Sc2FeAl (P4/mmm) by r2SCAN → shear modulus 37.2 GPa, Young's modulus 96.0 GPa, Poisson ratio 0.29, hydrostatic bulk modulus 76.3 GPa, universal anisotropy index 2.1, bulk over shear modulus 2.06
ordered Hf0.25Zr0.75O2 (I-42m), zirconium-site niobium, 4d site at (0, 0.5, 0.25), at the chemical potential limit giving the lowest defect formation energy by r²SCAN with HSE06 band edges → formation energy with Fermi level at valence band top (charge +1) -3.78 eV, formation energy with Fermi level at valence band top (charge 0) 0.47 eV, formation energy with Fermi level at valence band top (charge -1) 5.13 eV
Lu3Os (Pnma) by r2SCAN → field gradient Vzz (Os) 12.3 ×10²¹ V/m², field gradient's asymmetry (Os) 0.30, quadrupole coupling size (Os) 255 MHz, highest NQR line (Os) 130 MHz
ZnSnAsP (I2_12_12_1), zinc-site gadolinium, in the growth regime where the defect forms most readily by r²SCAN with HSE06 band edges → formation energy with Fermi level in mid gap 2.09 eV
Be4Si2O7(OH)2 (Cmc2_1) by r2SCAN → ideal switching field upper bound 87.7 MV/cm
Rb2PtAuO4 (Amm2) by r2SCAN → field gradient Vzz (Au) -18.8 ×10²¹ V/m², field gradient's asymmetry (Au) 0.89, quadrupole coupling size (Au) 249 MHz, highest NQR line (Au) 140 MHz
Rh2UO6 (P4_2/mnm) by GW (G₀W₀@r²SCAN) → computed least direct gap 1.47 eV, quasiparticle weight at valence top 0.70, quasiparticle weight at conduction bottom 0.63, computed band gap with spin-orbit coupling 1.25 eV, computed least direct gap with spin-orbit coupling 1.32 eV
amorphous La2Si2O7, interstitial Ag, mean over sites by r2SCAN (remark: the same calculation in HSE06 failed its lab check; a learned potential made the glass) → transition level above valence band (+3/+2) 0.66 eV, transition level above valence band (+2/+1) 0.32 eV, transition level above valence band (+1/0) 3.61 eV, transition level above valence band (0/-1) 3.15 eV, transition level above valence band (+3/+1) 0.49 eV, transition level above valence band (+1/-1) 3.38 eV
MgTiIrIn (P4mm), 193Ir Mössbauer spectrum by r2SCAN → quadrupole splitting (Ir) 0.44 mm/s, field gradient Vzz (Ir) 2.88 ×10²¹ V/m², field gradient's asymmetry (Ir) 0.00
Ta2Te3(20-1)/Sb2TeSe2(0001) stack by r²SCAN+rVV10 with HSE06 band edges (remark: this method failed a lab check: a barrier's change between two metals on one substrate) → electron barrier -0.04 eV, hole barrier 0.37 eV
Ba2YInSe5 (Cmc21) by HSE06 + SOC → undoped Seebeck coefficient with scattering by density of states (900 K) -1058 μV/K
NaTeF6 (P312) by HSE06 → computed band gap 1.5 eV
Zr3GaC2 (P6_3/mmc) by r2SCAN → lowest plasmon 17.30 eV, width of hyperbolic range 0.00 eV
SrHf2Pt2 (I4/mmm) by r2SCAN → quadrupole coupling size (Hf) 1908 MHz, highest NQR line (Hf) 409 MHz, field gradient Vzz (Pt) -20.0 ×10²¹ V/m², field gradient's asymmetry (Pt) 0.00
FePd2 (I4/mmm) by r²SCAN + SOC → magnetic anisotropy constant -0.58 MJ/m³, magnetic anisotropy energy -0.15 meV per magnetic atom
Mg2Rh5GeB2 (P4/mbm) by r2SCAN → least unscreened plasma energy over polarisations 2.54 eV, lowest plasmon 18.11 eV, width of hyperbolic range 0.00 eV
NiHf2S4 (Cm), holes by HSE06 + SOC → highest power factor over relaxation time (300 K) 6.3 ×10¹⁰ W/(m K² s), highest power factor over relaxation time (600 K) 23 ×10¹⁰ W/(m K² s), highest power factor over relaxation time (900 K) 44 ×10¹⁰ W/(m K² s)
SrIrSb (C2/m) by r²SCAN+rVV10 → quadrupole coupling size (Ir) 552 MHz, highest NQR line (Ir) 294 MHz
arsenene/BiClTe vdW heterojunction by r²SCAN+rVV10 with HSE06 band edges → electron barrier from the lower sheet into the upper 0.999 eV
MgIrAs (P-62m), 193Ir nuclear gamma resonance (NGR) spectrum by r2SCAN → quadrupole splitting (Ir) 1.25 mm/s, field gradient Vzz (Ir) 7.01 ×10²¹ V/m², field gradient's asymmetry (Ir) 1
copper aluminum diselenide (110)/SiGe(110) heterostructure by r²SCAN+rVV10 with dielectric-dependent hybrid r²SCAN band edges (remark: not checked against measurements) → conduction offset (film less substrate) 0.40 eV
In2S3 (P6_1) by r²SCAN+rVV10 → rms displacement along one axis at 0 K (In) 0.044 Å, rms displacement along one axis at 0 K (S) 0.055 Å
In2(HPO3)3 (P63/m), at 300 K by r2SCAN → four phonon percent of heat carrying phonons scattering 12, tunnelling percent of conductivity 10
SrMgP3O2N5 (P21/c), O on N's site, site 4e at 0.32 0.02 0.7, in the growth that favours it most by r²SCAN with HSE06 band edges → formation energy with Fermi level at valence band top (charge +1) -1.43 eV